| Compound | Space group | Case | Method | N(E) within ~0.4 eV of E$_F$ [states/eV per atom] |
|---|---|---|---|---|
| Ti3Ag3S8 | R-3m | - | r²SCAN+SOC | 0.315 |
| In$_5$Lu$_3$ | Cmmm | - | HSE12+SOC | 0.409 |
| NiAs-type cobalt monoantimonide | - | point defect Ga$_{Sb}$, site fraction 1/16 | DFT (PBEsol) | 0.741 |
| Hf2AsP | R3m | - | DFT (PBEsol) | 0.191 |